DFT results

Formula & Space group & Theory & Computed band gap [eV] \\
\hline
Nb2Co2In & P4/mbm & HISS & 0.00 \\